gas-phase insertion Mo((CH3)3CN)2Cl2 + SiH2 → Mo((CH3)3CN)2(SiH2Cl)Cl by ωB97X-D3(BJ) => length of the first reactant's molybdenum–chlorine bond undergoing reaction 2.29 Å, Mayer bond index for the Mo-Cl bond that reacts in the first reactant 0.93, atomic charge of Mo in the first reactant from Hirshfeld population analysis 0.70 e
gas-phase ligand exchange MoO2(acac)2 + AlCl3 → MoO2(acac)Cl + Al(acac)Cl2, acac: acetylacetonate by ωB97X-D3(BJ) => length of the new molybdenum–chlorine bond in the first reaction product 2.30 Å, MBO of the newly formed Mo–Cl bond in product 1 0.99, q_Mo (Hirshfeld, product 1) 0.92 e, r(Al–O) for the bond formed in the second product 1.80 Å, Mayer bond index for the Al-O bond formed in the second product 1.56, Hirshfeld charge on Al in the second product 0.47 e
product complex of the gas-phase abstraction Mo((CH3)3CN)2Cl2 + H → Mo((CH3)3CN)2Cl + HCl, doublet spin state by ωB97X-D3(BJ) => Mo–Cl distance (bond broken in the reaction) 2.65 Å, Mayer bond order (MBO) of the Mo–Cl bond cleaved during the reaction 0.36, r_H–Cl (bond formed during the reaction) 1.32 Å, Mayer bond order of the H–Cl bond formed in the reaction 0.84
gas-phase conversion of MoCl4 to Mo(PH2)Cl3 via protonolysis by PH3 with release of HCl by ωB97X-D3(BJ) => length of the first reactant's molybdenum–chlorine bond undergoing reaction 2.22 Å, Mayer bond index for the Mo-Cl bond that reacts in the first reactant 1.12, atomic charge of Mo in the first reactant from Hirshfeld population analysis 0.61 e, reacting H-P bond distance in reactant 2 1.42 Å, Mayer bond order in reactant 2 of the H–P bond involved in the reaction 0.98